Calculated properties

When BaCdCu4O6 (C2/m) is calculated with MACE-MPA-0 (machine-learned potential) (remark: doubtful: the cell and its end members may not have kept one structure), the energy of mixing from BaCu2O3 and CdCu2O3 in the Cmmm structure is 44.88 meV/atom.

When a freestanding sheet of MoVS$_4$ (molybdenum vanadium sulfide) is calculated with r²SCAN, the lattice constant a is 3.187 Å, the lattice constant b is 5.536 Å and the height between the outermost atoms is 3.022 Å.

We ran PBEsol+D3 on MgLaAgSi2 (I-4m2) (remark: doubtful: it includes the strain energy of another functional's geometry) and found that its formation energy is -0.57 eV per atom.

We ran GGA-PBEsol on a (010) slab of BaZnP (barium zinc phosphide) (~12 Å thick, indexed on the ordered crystal's axes, outermost Zn replaced by Cd) and found that its computed smallest direct gap is 0.335 eV.

When Ru5Ni3 (P3m1) is calculated with r²SCAN, the density of states within about 0.4 eV of the Fermi level is 1.154 states/eV per atom.

When a (010) slab of TaPt$_2$Si$_3$ (tantalum platinum silicide) (~9 Å thick, indexed on the ordered crystal's axes, outermost Ta replaced by Hf) is calculated with GGA-PBEsol, the work function is 3.95 eV.

When the (0001) face of dihafnium selenide (P6$_3$/mmc) (slab thickness = 12.2 Å) is calculated with optB88-vdW (remark: doubtful: it includes the strain energy of another functional's geometry), the surface energy is 2.63 J/m².

We ran LDA on the (100) face of LaNi$_2$SnP (lanthanum nickel tin phosphide) (P4/nmm) (slab thickness = 8.5 Å) and found that its work function is 4.16 eV.

When SrMgC$_4$ (strontium magnesium carbide) (C2/m) is calculated with r2SCAN+D4 (remark: doubtful: it includes the strain energy of another functional's geometry), the energy of mixing from MgC2 and SrC2 in the C2/m structure is 1.289 meV/atom.

We ran optB86b-vdW on neutral interstitial K ($\mathrm{K_{i}}$) in KAgZrF$_6$ (potassium silver zirconium fluoride) (P312) (27-site supercell, all Δμ = 0 relative to the elemental phases) (remark: doubtful: it includes the strain energy of another functional's geometry) and found that its formation energy is -2.24 eV.

When the Mg-Y-Sc-Pd compound MgYScPd$_3$ (I4/mmm) is calculated with HSE06, the elastic Debye temperature is 277.2 K.

We ran LDA on VSn$_2$NbS$_8$ (vanadium tin niobium sulfide) (P2/m) and found that its density of states within about 0.4 eV of the Fermi level is 0.350 states/eV per atom, its spin polarisation near the Fermi level is 45.66 % and its largest spin moment on one atom is 1.325 μB.

When the (010) face of Zn$_3$SeTe$_2$ (Cc) (slab thickness = 6.3 Å) is calculated with GGA-PBEsol, the ionization energy is 5.23 eV.

When a neutral Se-on-S antisite defect ($\mathrm{Se_{S}}$) (next to 2 Hf and 1 Ti) in a sheet of TiHf$_2$S$_4$Se$_2$ (27-atom supercell) is calculated with HSE06, the computed widest gap near the Fermi level is 1.084 eV and the computed gap between filled and empty levels is 1.084 eV.

When the Ca-Mg-Ir compound Ca$_2$Mg$_3$Ir (P6$_3$/mmc) is calculated with PET-OMat-S (machine-learned potential) (remark: without LO-TO splitting), the highest zone-center phonon is 344 cm⁻¹.

When a freestanding sheet of TiSn$_2$TaS$_8$ (titanium tin tantalum sulfide) (P2/m) (1 ML) is calculated with LDA, the work function is 5.99 eV.

We ran MACE-MPA-0 (machine-learned potential) on a Cd-on-Al substitution ($\mathrm{Cd_{Al}}$) (site 2 of 3) in Y-Mn-Pt-Al compound Y$_2$MnPt$_3$Al$_4$ (C222) (1 in every 12 substituted) and found that its substitution energy is 1.37 eV.

When the Ti-V-Rh-Ga compound TiVRhGa (F$\bar{4}$3m) is calculated with r²SCAN, the volume is 14.4 Å³ per atom.

We ran LDA on Cd$_5$S$_2$Te$_3$ (Imm2) (remark: doubtful: the gap is so narrow that the bands may be crossed or inverted) and found that its computed smallest direct gap is 0.124 eV.

We ran B3LYP on ZrSnS2Se2 (Cc) and found that its computed widest gap near the Fermi level is 1.135 eV and its computed gap between filled and empty levels is 1.135 eV.

We ran GGA-PBEsol on Ti2MoAl (P4/mmm) and found that its formation energy is -0.35 eV per atom.

When a F-on-Cl substitution ($\mathrm{F_{Cl}}$) in Cu$_2$Te$_2$O$_5$Cl$_2$ (P$\bar{4}$) (1 in every 8 substituted) is calculated with SevenNet-l3i5 (machine-learned potential) (remark: not the ground state), the substitution energy is -1.44 eV.

When the Co-Ag-Al compound CoAgAl$_2$ (I$\bar{4}$m2) is calculated with GGA-PBEsol, the density of states within about 0.2 eV of the Fermi level is 0.396 states/eV per atom and the mean Fermi velocity is 4.861 10⁵ m/s.

We ran PBEsol+U on Mg$_2$PbMnO$_6$ (magnesium lead manganese oxide) (R3) (remark: doubtful) and found that its hole mass (harmonic mean over directions) is 3.040 m_e.

We ran r²SCAN on a neutral H vacancy ($\mathrm{V_{H}}$) (site 3 of 3) in BaH$_4$O$_3$ (Pmc2$_1$) (32-atom supercell) and found that its net spin moment of the cell is 1 μB and its largest spin moment on one atom is 0.311 μB.

We ran HISS on the (010) face of Fe-Pt-Cu compound FePtCu (Imm2) (slab thickness = 9.1 Å) and found that its computed band gap is 0.00 eV.

We ran EAM (force field) on the (001) face of Ta-W-Mo compound Ta$_6$WMo$_5$ (Immm) (slab thickness = 13.5 Å) and found that its surface energy is 2.11 J/m².

We ran r2SCAN+rVV10 on C substituting for B in Sr2Pt6BSb (R-3m) (1 in 4) (remark: doubtful) and found that its density of states within about 0.4 eV of the Fermi level is 0.309 states/eV per atom.

We ran r²SCAN on a Ti-on-Sc substitution ($\mathrm{Ti_{Sc}}$) in Fe$_2$ScCP (Cmcm) (1 in every 6 substituted) and found that its lattice constant a is 3.465 Å, its lattice constant b is 10.20 Å, its lattice constant c is 6.451 Å, its mean distance from the doped site to its 4 nearest neighbours is 2.341 Å and its change in volume per atom is -0.870 %.

When a neutral O interstitial ($\mathrm{O_{i}}$) in MgMo$_2$Si$_2$ (magnesium molybdenum silicide) (P4/mbm) (30-atom supercell) is calculated with r²SCAN, the largest shift of a host atom is 0.214 Å.

When the (100) face of ThCsS$_2$F (P2$_1$/m) (slab thickness = 7.9 Å) is calculated with HSEsol, the electron affinity is 1.88 eV.

When Ga$_4$Cu$_2$P$_2$SeS$_3$ (C2) is calculated with GGA-PBEsol, the formation energy is -0.51 eV per atom.